Simulation summary

gadolinium nickel silicide Gd2NiSi2 in Cmcm
functional: r2SCAN meta-GGA
energy of formation: -0.79 eV per atom

rubidium platinum sulfide Rb2PtS2 in Immm
functional: an optimally tuned hybrid (PBE-based)
tuned share of exact exchange at short range: 27.4 %
spread of the Wannier function that it's tuned on: 2.29 Å²

Ca3BeON2 in P4/mmm
functional: r2SCAN meta-GGA
volume: 14.2 Å³ per atom

manganese cobalt gallium carbide Mn4Co3GaC in P4/nmm
functional: r2SCAN meta-GGA
volume: 11.8 Å³ per atom

gadolinium rhodium fluoride GdRhF6 in R-3
functional: r²SCAN+rVV10
density: 5.53 g/cm³
energy above competing phases: 103 meV/atom
cohesive energy: 4.98 eV/atom

LiTlF4 in I41/a
functional: r2SCAN meta-GGA
volume: 11.8 Å³ per atom

brownmillerite Fe2Sr2O5 in Ima2
functional: r2SCAN meta-GGA
density: 5.02 g/cm³
energy above competing phases: -22 meV/atom
cohesive energy: 5.40 eV/atom

Th-Pd-Sn compound Th2Pd2Sn in Cmmm
functional: r2SCAN meta-GGA
volume: 24.2 Å³ per atom

iron scandium sulfide Fe2ScS4 in C2/m
functional: DFT (PBE)
net moment: 0.00 μB per atom

Ti-Mn-Pd compound TiMnPd in P4/nmm
functional: r2SCAN meta-GGA
energy of formation: -0.42 eV per atom

cesium strontium tin iodide Cs2SrSnI6 in P4/mmm
functional: r²SCAN+rVV10
calculated band gap: 1.15 eV

manganese antimonide MnSb2 in I2_12_12_1
functional: r²SCAN+rVV10
energy of formation: 0.04 eV per atom

uranium boride U3B16 in Amm2
functional: DFT (PBE)
largest atomic moment: 1.38 μB
magnetisation: 0.25 T
size of the spin polarisation at Fermi level: 38 %
lead of parallel spins over the best other order: 13 meV per magnetic atom

CoNa5O4F2 in P-1
functional: r2SCAN meta-GGA
volume: 12.9 Å³ per atom

lithium manganese fluoride LiMn2F5 in Cmcm
functional: r²SCAN+U
calculated least direct gap: 3.83 eV

FeF3 in Imma
functional: r²SCAN+U
largest altermagnetic splitting: 0.12 eV
mean altermagnetic splitting: 0.017 eV
lead of the best altermagnetic order over the best other: 40.8 meV per magnetic atom